DFT results

[RPBE-D3//r²SCAN+rVV10] trimethylaluminium on clean In0.5Ga0.5As(110), coverage 0.69 per nm², intact (remark: the same calculation in r2SCAN+rVV10 missed its lab check; the alloy is an ordered stand-in; counts from the monomer, though the vapour can be largely dimers): adsorbate binding energy Eb (more negative = stronger binding) = -0.98 eV
[transition-state theory on HSE06-D3(BJ)//r²SCAN+rVV10] Cu2O(100) with 5.6 bridging OH per nm² (a model of copper's native oxide), MoCl5 adsorbed on a full inhibitor layer of (dimethylamino)trimethylsilane (bound by SiMe3(NMe2) + H* → SiC3H9* + C2H7N; 2.8 per nm²), 1.43 nm² cell (remark: not checked against measurements; its electronic state is in doubt; the adsorbed precursor is ionized, so this holds only at about one per cell; with estimated vibrations): activation energy of non-dissociative desorption at 400 °C (Arrhenius) = 0.64 eV, lg(k_des/s⁻¹), molecular desorption, T = 250 °C = 10.1, lg(k_des/s⁻¹), molecular desorption, T = 400 °C = 11.6, lg(k_des/s⁻¹), molecular desorption, T = 550 °C = 12.4
[transition-state theory with Eckart tunneling on PBE0-D3(BJ)//ωB97X-D3(BJ)] metathesis reaction MoBr4 + AlH3 → MoHBr3 + AlH2Br in the gas phase (remark: not checked against measurements; in ωB97M-V at 300 °C it's limited by collisions, so only an upper bound; part of the path wasn't followed, so the barrier may be higher; overstated, as the saddle lies below the reactants): log10(k∞/cm³ molecule⁻¹ s⁻¹) at 100 °C = -9.4, log10(k∞/cm³ molecule⁻¹ s⁻¹) at 200 °C = -9.3, log10(k∞/cm³ molecule⁻¹ s⁻¹) at 300 °C = -9.3, log10(k∞/cm³ molecule⁻¹ s⁻¹) at 400 °C = -9.3
[optB88-vdW//rev-vdW-DF2] atomic H adsorbed on Ru(0001) precovered with 1.9 dmpd per nm², 1.59 nm² cell, dmpd: 2,4-dimethylpentadienyl (remark: the same calculation in rev-vdW-DF2 missed its lab check on clean surfaces; the clean surface's cell may differ in width): shift in adsorption energy vs. the clean surface (positive if weaker) = 0.13 eV
[rev-vdW-DF2//r²SCAN+rVV10] amorphous SiO2 with 4.1 Si-CH3 per nm², etch step (*O)3Si(CH3) + HF(g) + H2O(g) → (*O)2SiF(CH3) + *OH + H2O(g) (HF breaking the Si-O back bond, with H2O as the proton's relay), at the Si that starts bonded to O at 1.61, O at 1.64, O at 1.66 and C at 1.84 Å, whose 1.66 Å bond breaks, 1.45 nm² cell (remark: not checked against measurements; may include the release of crowding strain; one patch of a glass that a learned potential made; one site of one small amorphous model): overall reaction energy (isolated reactants to isolated products) = -1.59 eV, reaction energy from separated reactants to adsorbed products = -2.25 eV
[r2SCAN] V_N near the interfaces of Si3N4 on polar-terminated GaN, 4.0 Å into the amorphous Si3N4 from interface 2, the N face, (000-1), of GaN against Si3N4, at a site bonded to 3 Si (remark: one site in one model; the same calculation in HSE06 missed its lab check): spacing of the (q/q−1) and (q+1/q) charge transition levels, U_eff = ε(q/q−1) − ε(q+1/q), at q = +1 = 2.33 eV
[transition-state theory on CCSD(T)//PBE0-D3(BJ)] the gas-phase reaction Si3H8 + HF → SiH2(SiH3)F + SiH4 (remark: not checked against measurements; the barrier from the reactants' complex may be much higher): decadic logarithm of the rate per molecule (s⁻¹) at T = 200 °C with 100 Pa of the co-reactant = -14.8, decadic logarithm of the rate per molecule (s⁻¹) at T = 300 °C with 100 Pa of the co-reactant = -11.7, decadic logarithm of the rate per molecule (s⁻¹) at T = 400 °C with 100 Pa of the co-reactant = -9.5
[HSE06 on r²SCAN+rVV10 geometries] La/Nb co-doped orthorhombic Pbcn HfO2 with 6.25% La and 6.25% Nb on the cation sites, stress-free, one quasi-random Hf28La2Nb2O64 cell (remark: not checked against measurements): calculated VBM–CBM gap (counting any defect levels) = 5.06 eV